Calculated properties

DFT-PBE gives BaB$_2$O$_3$F$_2$ (space group P3) an energy of formation of -2.93 eV per atom.